Crystal & System & Theory & Shortest bond length Si-H [Å] & Longest bond length Si-H [Å] & Shortest bond length Si-Cu (to the surface) [Å] & Longest bond length Si-Cu (to the surface) [Å] & Height above the adsorbate-free surface's top heavy atom [Å] \\
\hline
pristine Cu(111) & Si atom (bonded to 3 H, and to 3 Cu of the surface) of intact adsorbed SiH3, adsorbate coverage of 1.14 per nm² & r2SCAN+rVV10 & 1.49 & 1.58 & 2.39 & 2.44 & 2.0 \\